DFT results

[r2SCAN+rVV10] bare ruthenium(0001), reaction Ru(tmm)(CO)3 → Ru(tmm)(CO)2* + CO* (Ru(tmm)(CO)3 = tricarbonyl(trimethylenemethane)ruthenium) at a full inhibitor layer of trimethoxy(propyl)silane (bound by Si(nPr)(OMe)3 → SiC6H15O3* + ½ H2; 1.9 per nm²), cell footprint 1.57 nm² (remark: not checked against measurements; the inhibitors move aside, over an unknown barrier): reaction energy with the products still adsorbed, referenced to the separated reactants = -2.18 eV
[rev-vdW-DF2//r2SCAN+rVV10] bare molybdenum(110), reaction SiMe3(OMe) → SiMe3* + OMe* (SiMe3(OMe) = methoxytrimethylsilane), cell footprint 1.12 nm² (remark: not checked against measurements): reaction energy to the adsorbed products relative to the separated reactants (annealed surface) = -1.93 eV